## In₂O₃ (amorphous), In atom (bonded to 5 O; 3.64 Å from the defect) at an O vacancy holding one H (charge +1; as H on metal; the missing O was bonded to 4 In; nearest metals In at 2.0 Å, In at 2.1 Å, In at 2.2 Å, In at 2.9 Å and In at 3.5 Å)
LAK on r2SCAN geometries results
remark: such values missed their lab check, which had only other elements; a learned potential made the glass
quadrupole coupling C_Q of ¹¹⁵In: -101 MHz

## non-crystalline In–Ga–Zn oxide with [In]:[Ga]:[Zn] = 3:2:1, Zn atom (bonded to 4 O; 3.39 Å from the defect) at an O vacancy holding one H (charge -1; as H on metal; the missing O was bonded to 2 In and 1 Ga; nearest metals In at 1.9 Å, In at 2.1 Å, Ga at 2.4 Å, Ga at 3.3 Å and Ga at 3.4 Å)
r²SCAN results
remark: such values missed their lab check; a learned potential made the glass; it may ionize in a larger cell; metals trap two of the electrons, and in HSE06 such forms are almost never as stable as charge +1
quadrupole coupling C_Q of ⁶⁷Zn: 7.6 MHz
field-gradient asymmetry η: 0.28

## non-crystalline In–Ga–Zn oxide with [In]:[Ga]:[Zn] = 5:1:6, In atom (neighbours O at 2.04, 2.09, 2.14, 2.16 and 2.29 Å; nearest metal In at 3.07 Å; 2.15 Å from the defect) at an O vacancy (charge +2; the missing O was bonded to 3 In; nearest metals In at 2.1 Å, In at 2.3 Å, In at 2.4 Å, In at 3.0 Å and In at 3.2 Å)
LAK ΔSCF on r2SCAN geometries results
remark: not checked against measurements; a learned potential made the glass; without the cell's charged background, about 0.2 eV higher per unit of positive charge
core-level In 3d binding-energy shift (relative to its element's mean in the defect-free film): 0.18 eV

## TiI4 adsorbed on Al-terminated γ-TiAl(110) precovered with 3.7 CH3CH(CH2)CH3 per nm², 1.37 nm² cell
rev-vdW-DF2 results
remark: the surface itself rearranges; an adsorbed state may be short-lived; may include a further rebuilding of the surface
longest Ti-I bond length within the adsorbate: 2.62 Å

## Ni2Al3 (P-3m1), F trapped at a vacancy of Al, the lowest of the inequivalent Al sites
RPBE on rescaled r2SCAN geometries results
remark: not checked against measurements; includes the vacancy's move to another kind of site
log10 of the vacancies per host atom needed to trap half of the F (100 °C): -9.6
log10 of the vacancies per host atom needed to trap half of the F (400 °C): -5.6
log10 of the vacancies per host atom needed to trap half of the F (800 °C): -3.8

## two-layer WSSe stack with atomic planes Se, W, S, S, W, Se from bottom to top, under interlayer sliding from AbA BcB into AbA CaC stacking, under 4 GPa of vertical compressive stress, atomic planes lettered upward, capitals mark anions
rev-vdW-DF2 results
remark: not checked against measurements; sensitive to the choice of valence shells
sliding barrier: 40.35 meV per unit cell
sliding barrier per area: 4.456 meV/Å²
peak interlayer shear stress: 1197 MPa

## Si(100)-(2×1), with one OH and one H on each dimer, and every OH on the same side of the row, C atom (in a molecule with no bond to the surface; bonded to 3 H and N; one of 6 alike) of intact adsorbed HfCp(NMe2)3, coverage 0.85 per nm²
r2SCAN on r2SCAN+rVV10 geometries results
remark: the surface is metastable, as it has a lower form
Bader charge of C (ground state): 0.32 e
Bader charge of C (with the core hole, counting its charge): -0.74 e
adsorbate's gain of Bader electrons with the core hole (which overstates the charge transfer): 0.08
range of the initial-state C 1s shifts over the like atoms (highest less lowest): 0.63 eV

## H_i close to the Ge(001)–HfO₂ boundary, 0.5 Å into the Ge from interface 2, the lower (001) face of Ge against HfO2, bonded to 1 O at charge +1, bonded to 1 O at charge -1, Fermi level at the VBM of Ge, against H2 molecules
HSE06 results
remark: one site in one model; not checked against measurements
formation energy (charge 0): 1.80 eV

## amorphous InGaZnO₄ with a low mass density of 4.75 g cm⁻³, O atom (neighbours Ga at 1.85 Å (which has 4 O), Ga at 1.86 Å (4 O), Zn at 1.95 Å (3 O); 4.87 Å from the defect) at an O vacancy holding one H (charge 0; as H on metal; the missing O was bonded to 1 In and 3 Zn; nearest metals Zn at 1.8 Å, Zn at 1.9 Å, In at 2.1 Å, Zn at 2.3 Å and Zn at 3.4 Å)
LAK on r2SCAN geometries results
remark: not checked against measurements; a learned potential made the glass; this form is never the stable one in HSE06
isotropic ¹⁷O hyperfine coupling: -67.6 MHz
principal ¹⁷O hyperfine value (smallest in size): -58.6 MHz
principal ¹⁷O hyperfine value (middle in size): -58.6 MHz
principal ¹⁷O hyperfine value (largest in size): -85.5 MHz

## non-crystalline In–Ga–Zn oxide with [In]:[Ga]:[Zn] = 2:1:3, O atom (bonded to 1 In, 1 Ga and 2 Zn at 1.86 to 2.25 Å), sample 6, generated by quenching, no defect introduced
HSE06 on r2SCAN geometries results
remark: such values missed their lab check; a learned potential made the glass
quadrupole coupling C_Q of ¹⁷O: -2.68 MHz

## ordered Hf₀.₅Zr₀.₅O₂ (Pc, #7), N at the O position, at an O site coordinated by 2 Hf and 2 Zr (mean distance 2.19 Å), magnetic moment 0 μB in charge state +7 and 1 μB in charge state +6, metastable configuration in charge state +6
r²SCAN results
remark: it has rearranged away from the named sites; one charge is never the lowest (negative U); an unsure charge correction; a lower structure may be missing; such energies were too low in their lab check
vertical photoionization energy (electron release from charge +6): 2.61 eV

## O interstitial near the amorphous HfO₂/amorphous InGaZn₄O₇ interface, interface 2, 0.1 Å deep in a-InGaZn₄O₇, charge +2 bonded to 2 O, charge -2 bonded to 1 Ga + 1 Hf + 1 Zn
HSE06 results
remark: one site in one model; this method missed its lab check
effective correlation energy U (charge +1): 1.32 eV
effective correlation energy U (charge 0): 0.60 eV

## tantalum heminitride (Ta₂N) (P-3m1, #164), freestanding 3.92 nm thick membrane with (0001) surface orientation, made, 24 atomic planes, both surfaces ending in Ta 1.26 Å above the adjacent N plane as cut
r²SCAN results
remark: this method missed its lab check on elements' work functions
work function: 4.91 eV

## uncovered (110) face of copper, band of the rock of CH3 bonded to Si (mixed with the antisymmetric Si-C stretch of CH3 bonded to Si; the lower in wavenumber of 2 such; 4 modes per cell) at the reacting site after the step SiMe3(NMe2) → SiMe3* + NMe2*, 1.1 nm² surface cell
PBEsol results
remark: such values missed their lab check in r2SCAN+rVV10; the product may have lower forms
harmonic wavenumber (intensity-weighted mean): 677 cm-1

## beta-Si₃N₄ (0001) (clean surface), surface Si atom (bonded to 3 N, and to Co of the adsorbate; 0.2 Å below the adsorbate-free surface's top heavy atom) beside intact adsorbed CoCp(CO)2, surface coverage 0.67 nm⁻²
r2SCAN ΔSCF on r2SCAN+rVV10 geometries results
remark: its lab check passed, but had no case like this; the surface is metastable, as it has a lower form
core-level Si 2p3/2 binding energy (from the vacuum level of the adsorbate-free surface, calibrated to one measured line): 106.68 eV
core-level Si 2p3/2 binding-energy shift (relative to the substrate's own line): -0.13 eV
initial-state part of the Si 2p3/2 shift (relative to the substrate's own line): 0.28 eV
final-state (screening) part of the Si 2p3/2 shift (relative to the substrate's own line): -0.41 eV

## O vacancy with one H inside, in amorphous InSiO (cation ratio In:Si = 14:1), defect charge 0, H bridging two In at 1.86 and 2.13 Å, H to nearest O 2.59 Å
r²SCAN results
remark: a learned potential made the glass
Bader charge of H: -0.44 e

## zinc-blende SiGe (F-43m), Sn on Ge's site next to a vacancy of Si, an ordered alloy, charge 0, spin 1, about C3v symmetry, nucleus: Si with 3 Ge at 2.39 to 2.44 Å and 1 Sn at 2.70 Å, 4.31 Å from the atom with the most spin, mean of 3 alike
r2SCAN on HSE06 geometries results
remark: the ground state is unsure; probably depends on the cell's size
net spin on the atom (in its Voronoi cell): 0.067 electrons

## reaction Hf(CH3O)(MeCp)(CH3)* → Hf(CH3O)(MeCp)* + CH3* on Si-terminated HfSi(210) (axes b < c < a)
harmonic transition-state theory on RPBE//rev-vdW-DF2 results
log10 of the forward rate constant in s⁻¹ (200 °C): 2.6
log10 of the forward rate constant in s⁻¹ (300 °C): 4.4
log10 of the forward rate constant in s⁻¹ (400 °C): 5.7
log10 of the backward rate constant in s⁻¹ (300 °C, per site at unit coverages): 9.1

## α-quartz SiO2(0001) with 9.7 geminal silanols per nm², etch step (*O)SiF3 + H(g) → *O• + SiHF3(g) (H• breaking the last Si-O back bond, from the Si side; once the site has reacted with 1 HF), 1.44 nm² cell
rev-vdW-DF2//r2SCAN+rVV10 results
remark: r2SCAN+rVV10 missed its lab check on barriers; a lower path may exist; semilocal DFT tends to lower or remove radicals' barriers
activation barrier (from the adsorbed state): 1.47 eV
transition-state energy (relative to the separated reactants): 1.43 eV
reverse barrier (from the adsorbed products): 0.08 eV
overall barrier (largest rise from any state to a later one, desorption included): 1.76 eV

## h-boron nitride (P6₃/mmc, #194), Mg at the B position, at the measured lattice, charge 0, spin 1/2, about C1 symmetry, nucleus: B with 3 N at 1.41 to 1.47 Å, 3.97 Å from the atom with the most spin
r2SCAN on HSE06 geometries results
quadrupole coupling eQVzz/h of ¹¹B: 3.66 MHz
net spin on the atom (in its Voronoi cell): 0.007 electrons

## AlTiN₂ (I4₁/amd, #141), Ir at the Al position, alloy with an ordered atomic arrangement
RPBE on r2SCAN geometries results
remark: not checked against measurements
solution energy (against bulk Ir and bulk Al): 4.72 eV

## AlH2(CH3) adsorbed on Al/Cu-terminated θ-CuAl2(101)
detailed balance with unit sticking on RPBE//rev-vdW-DF2 results
remark: the same calculation in rev-vdW-DF2 missed its lab check on binding energies
log10 of the desorption rate constant in s⁻¹ (200 °C): 5.8
log10 of the desorption rate constant in s⁻¹ (300 °C): 7.8
log10 of the desorption rate constant in s⁻¹ (400 °C): 9.1

## the reaction Ru(dmbd)(CO)3* → Ru(CH3C(CH2)C(CH2)CH2)(CO)3* + H* on Ru(10-15) precovered with 11.8 H per nm², 1.69 nm² cell, dmbd: 2,3-dimethylbutadiene
harmonic transition-state theory on optB88-vdW//rev-vdW-DF2 results
remark: the same calculation in rev-vdW-DF2 missed its lab check on clean surfaces' barriers; may be too fast, as any rise to the separated fragments isn't counted
log10 of the reaction probability per collision from the gas (300 °C, if the layer doesn't block it): -0.6

## cubic diamond (carbon), Sn-C pair (Sn(C)–Cᵢ), charge -2, Cs symmetry, local vibrational mode: the 5th highest of 6 found about its light atoms, mostly of atoms other than the defect's C
r²SCAN results
remark: the defect has a further local mode, which wasn't calculated
harmonic wavenumber: 1415 cm-1
harmonic wavenumber (¹³C in place of ¹²C at the defect's C): 1414 cm-1

## gallium(III) antimonide (GaSb), Be-Te pair (Be(Ga)–Te(Sb)), minimum-energy configuration at every charge state
HSE06 results
remark: not checked against measurements
isotropic principal value of the elastic dipole (positive if it expands the crystal) (charge 0): -4.2 eV

## HfN(100) surface carrying 7.4 adsorbed fluorine atoms per nm², with no adsorbates beforehand, reaction F(g) → F(surface), 0.81 nm² supercell
rev-vdW-DF2//r2SCAN+rVV10 results
remark: not checked against measurements; r2SCAN+rVV10's magnetism here may be an artefact
mean reaction energy (from zero up to this coverage): -6.13 eV

## HfO2 (Pca21), Si on Hf's site next to Ta on Hf's site, charge -2, spin 1/2, about C1 symmetry, nucleus: Hf with 7 O at 2.03 to 2.25 Å, 3.48 Å from the atom with the most spin
HSE06 results
remark: the electron may be partly the host's own
net spin on the atom (in its Voronoi cell): 0.002 electrons
net d spin on the atom (in its PAW sphere): 0.002 electrons

## non-crystalline In–Ga–Zn oxide with [In]:[Ga]:[Zn] = 3:1:1, Zn atom (bonded to 4 O; 2.25 Å from the defect) at an O vacancy with one H 3.4 Å away (charge -1; as H on metal; the missing O was bonded to 2 In, 1 Ga and 1 Zn; the metals nearest to the vacant site are In at 1.9 Å, In at 1.9 Å, In at 2.5 Å, Zn at 2.5 Å and Ga at 3.3 Å)
r²SCAN results
remark: not checked against measurements; a learned potential made the glass; metals trap two of the electrons, and in HSE06 such forms are almost never as stable as charge +1; without the cell's charged background, about 0.2 eV higher per unit of positive charge; with the core hole its sign may differ
initial-state Zn 1s binding-energy shift (relative to its element's mean in the defect-free film): -0.39 eV
initial-state Zn 1s binding-energy shift (relative to the same atom without the defect): 0.11 eV

## N-incorporated SiO₂ on the polar surfaces of 4H-SiC, C atom (bonded to 3 Si at 1.80 to 1.82 Å; 1.9 Å from the defect's centre; 3.4 Å into the 4H-SiC from the interface at the C face (000-1) of 4H-SiC) at interstitial H (charge -1; 2.1 Å into the 4H-SiC from the interface at the C face (000-1) of 4H-SiC) in a stack
PBEsol ΔSCF on HSE06 geometries results
remark: atoms' shifts narrowly missed their lab check; one small model of the interface
core-level C 1s binding-energy shift (relative to the mean line inside the 4H-SiC without the defect): -1.66 eV
initial-state part of the C 1s shift (relative to the mean line inside the 4H-SiC without the defect): -1.48 eV
final-state (screening) part of the C 1s shift (relative to the mean line inside the 4H-SiC without the defect): -0.18 eV

## MgZnO₂(Pmc21):Sn_Zn 12.5%, 2.6×10²¹ cm⁻³, ordered alloy, neutral dopants in a periodic supercell, undoped r2SCAN lattice parameters, without SOC
TASK on r2SCAN geometries results
remark: not checked against measurements; the host is distorted throughout the cell
band velocity relative to the undoped band's (corrected for the array's band folding, conduction band, at the level that one electron per dopant would reach): 0.77
spectral weight kept by the unfolded band (conduction band, at the level that one electron per dopant would reach): 76 %
share of the band on Sn (conduction band, at the level that one electron per dopant would reach): 10 %
share of the band on the replaced atom before doping (conduction band, at the level that one electron per dopant would reach): 4.3 %

## a-InGaO (In:Ga = 1:1), O atom (bonded to 1 In and 2 Ga; 3.45 Å from the defect) at an O vacancy holding one H (charge -1; as H on metal; the missing O was bonded to 3 In and 1 Ga; nearest metals Ga at 1.7 Å, In at 2.0 Å, In at 2.4 Å, In at 2.7 Å and In at 2.9 Å)
HSE06 on r2SCAN geometries results
remark: such values missed their lab check; a learned potential made the glass; the structure isn't a minimum in HSE06; it may ionize in a larger cell; metals trap two of the electrons, and in HSE06 such forms are almost never as stable as charge +1; the sign means little, as η is near 1
quadrupole coupling C_Q of ¹⁷O: 4.90 MHz

## gallium(III) arsenide (GaAs), W at the Ga position, uncharged, spin moment 1 μB per defect, 1e20 defects per cm³
r2SCAN + T-matrix and Boltzmann transport results
remark: this method missed its lab check; leaves out scattering by the defect's spin or reorientation; rough, as the forces aren't linear in the displacement; the force constants are rough; sensitive to a small gap between the defect's levels
lattice thermal conductivity at 300 K (free paths limited by boundaries to 20 nm): 5.64 W/(m K)
lattice thermal conductivity at 300 K (free paths limited by boundaries to 100 nm): 10.9 W/(m K)
lattice thermal conductivity at 300 K (free paths limited by boundaries to 1000 nm): 18.1 W/(m K)